HfO₂ (hafnia) in Pca2₁, Si_Hf-Ta_Hf complex, charge -2, spin 1/2, about C1 symmetry, nucleus: O with 2 Hf at 2.01 to 2.21 Å and 1 Ta at 2.09 Å, 2.09 Å from the atom with the most spin; HSE06 (remark: the electron may be partly the host's own); oxygen-17 hyperfine interaction tensor eigenvalue closest to zero -3.04 MHz; ¹⁷O A-tensor eigenvalue of intermediate magnitude 5.86 MHz; ¹⁷O HFC principal value Aii (greatest in magnitude) 7.10 MHz; core-polarisation term of the isotropic ¹⁷O HFCC 0.76 MHz